First-principles data

Calculations on nitrogen-vacancy-assisted migration of nitrogen-site fluorine in wurtzite gallium(III) nitride (path: the lowest for long-range travel within one plane, charge +3) with HSE (remark: the pair may not be bound; a rival form or path lies close; not checked against measurements) yield a lowest eigenvalue of the saddle-point elastic dipole tensor relative to the orientation-averaged ground state (positive for lattice expansion) of -0.1 eV, a second-largest eigenvalue of the migration dipole tensor P_sad − ⟨P_gs⟩, ground state averaged over its orientations, positive sign for dilation of 5.1 eV and a largest eigenvalue of ΔP_ij = P_ij(saddle) − ⟨P_ij(ground state)⟩ averaged over orientations (positive for lattice expansion) of 12.9 eV.
With LAK on r2SCAN geometries, we obtain for an O atom (bonded to 1 In and 2 Zn at 1.80 to 2.12 Å) in low-density amorphous structure of InGaZnO4 at 5.24 grams per cubic centimetre (sample 6, generated by quenching, no defect introduced) (remark: such values missed their lab check; a learned potential made the glass; the sign means little, as η is near 1) an electric quadrupole coupling constant C_Q of the O-17 nucleus of -2.39 MHz.